Formula  Case  Method  Remark  Binding energy of the reactant to the surface (negative if bound) [eV]  ΔE from infinitely separated reactants to infinitely separated products [eV]  Energy change on going from infinitely separated reactants to surface-bound products, before any desorb [eV]  Desorption energy E_des of the gaseous product [eV]
α-cristobalite SiO2(101) slab with 4.9 single Si–OH groups per square nanometer of surface  reaction O-Si(SiCl3)Cl2* + NH3 → O-SiCl2(NH2)* + SiHCl3 (co-reactant's ligand exchange; following O-H* + Si2Cl6 → O-Si(SiCl3)Cl2* + HCl; the grafted Si is bonded to one O of the surface; SiCl3 = trichlorosilyl), 1.63 nm² supercell  HSE06-D3(BJ)//r2SCAN+rVV10 with a ωB97M-V cluster correction  not checked against measurements  -0.65  -0.59  -1.17  0.58